r2SCAN+rVV10 gives CuNiZn2Si (P2/m) a formation energy of -0.19 eV per atom.